Crystal  Case  Theory  Remark  E_kin(reflected Ar) [eV]  E_out/Ein for reflected Ar [%]  Angle of reflection θr of Ar relative to the normal [deg]  Total scattering angle of reflected Ar with respect to the incident beam direction [deg]
(110)-oriented Si slab with each top Si atom singly terminated by H  one impact of a neutral 25 eV Ar atom, perpendicular incidence, path 1.30 Å from H lying 1.2 Å above the top and 1.31 Å from Si lying at the top itself, slab temperature 0 K  r²SCAN molecular dynamics  not checked against measurements; one trajectory, not a mean  1.97  7.9  19  161